DFT results

r2SCAN+SOC run on NaSmS2 [R-3m], hole transport finished: Seebeck coefficient at 900 K (doping 1e+18 per cm³) = 787 μV/K, Seebeck coefficient at 900 K (doping 1e+19 per cm³) = 588 μV/K, Seebeck coefficient at 900 K (doping 1e+20 per cm³) = 391 μV/K, Seebeck coefficient at 900 K (doping 1e+21 per cm³) = 203 μV/K